First-principles data

Calculations on HfTiTaN3 (I4mm) with SG4 yield a DOS near EF (about ±0.2 eV) of 0.395 states/eV per atom.
With PET-OMat-S (machine-learned potential), we obtain for FeIr3Rh (Cm) (remark: not the ground state) an isotropic aggregate VS of 3.218 km s⁻¹ and a Debye temperature from elastic constants of 440.7 K.